Simulation summary

When NbSrBaO$_4$ (space group No. 107) is calculated with DFT-r2SCAN, the d ln μ/d ln V of the magnetic moment μ is 0.28 and the bulk modulus B is 130 GPa.
We ran DFT-r2SCAN on Ga$_2$Ni$_9$Fe (space group No. 123) and found that its Fe 3d orbital occupancy per atom is 6.6, its Fe 3d-band center vs. E$_F$ (occupied states) is -3.65 eV, its Ni 3d orbital occupancy per atom is 8.8, its Ni 3d-band center vs. E$_F$ (occupied states) is -2.14 eV, its Ga 4s orbital occupancy per atom is 1.3 and its Ga 4s-band center vs. E$_F$ (occupied states) is -7.51 eV.
When InAuS$_2$ (space group No. 4) is calculated with DFT-r2SCAN, the r2SCAN E$_g$ w/o SOC is 1.04 eV.
When Sc$_2$CO (space group No. 59) is calculated with DFT-r2SCAN, the CIE L* is 63, the CIE a* is 0.00, the CIELAB yellow-blue coordinate b* is 4 and the C*$_{ab}$ is 4.
We ran r2SCAN shifted to the HSE06 gap on BaLuGe4N7 (space group P63mc) and found that its long-wavelength refractive index is 2.27, its electronic contribution to the dielectric constant is 5.15, its index of refraction at 589 nm is 2.34, its birefringence in the long-wavelength limit is 0.019, its birefringence at 589 nm is 0.025 and its V-number is 24.
We ran DFT-r2SCAN on RuMn (space group No. 221) and found that its average volume of manganese atoms by Bader partitioning is 10.1 Å3 and its average volume of ruthenium atoms by Bader partitioning is 16.8 Å3.
When Zn$_4$CsAs$_3$ (space group No. 123) is calculated with DFT-r2SCAN, the magnitude of the Zn quadrupole coupling constant is 14.7 MHz and the highest Zn NQR frequency is 4.19 MHz.
We ran DFT-r2SCAN on Co$_4$EuLiP$_4$ (space group No. 123) and found that its average volume of lithium atoms by Bader partitioning is 3.5 Å3, its average volume of europium atoms by Bader partitioning is 18.1 Å3, its average volume of cobalt atoms by Bader partitioning is 11.5 Å3 and its average volume of phosphorus atoms by Bader partitioning is 17.7 Å3.
We ran DFT-r2SCAN on Tc$_2$As$_3$ (space group No. 2) and found that its interband contribution to ε$_2$ at 3 eV is 19 and its interband contribution to ε$_2$ at 5 eV is 17.
When ZrCaNa$_2$Se$_4$ (space group No. 10) is calculated with r2SCAN+rVV10, the ΔE(VB1–VB2) is 0.12 eV.
We ran r2SCAN+U on TiCr$_2$FeO$_6$ (space group No. 1) and found that its effective mass of electrons at an angle of 12° to [01$\bar{1}$] is 3.8 m_0, its effective mass of electrons at an angle of 5° to [011] is 5.6 m_0 and its electron effective mass at 8° from the normal to the bc plane is 10 m_0.
We ran DFT-r2SCAN on Au$_2$MgCa (space group No. 123) and found that its minimum magnesium–gold bond distance d$_{min}$ is 2.86 angstrom and its minimum calcium–gold bond distance d$_{min}$ is 3.13 angstrom.
We ran r2SCAN+rVV10 on K$_2$TiTeSe$_2$ (space group Cmcm) and found that its computed lowest direct bandgap is 0.79 eV and its computed band gap including spin-orbit coupling is 0.75 eV.
When Pt$_3$CoY$_4$ (space group No. 25) is calculated with DFT-r2SCAN, the elastic shear modulus is 27.6 GPa, the elastic modulus is 75.5 GPa, the Poisson's ratio is 0.37, the crystal density is 9.40 g cm⁻³, the bulk modulus B is 92.9 GPa and the elastic anisotropy index Aᵁ is 0.85.
When Ti$_2$PdS$_4$ (space group No. 12) is calculated with DFT-r2SCAN, the average volume of palladium atoms by Bader partitioning is 15.7 Å3, the average volume of titanium atoms by Bader partitioning is 8.9 Å3 and the average volume of sulfur atoms by Bader partitioning is 22.1 Å3.
We ran DFT-HSE06 on Ti$_4$ZrS$_8$ (space group No. 166) and found that its computed energy band gap is 0.00 eV.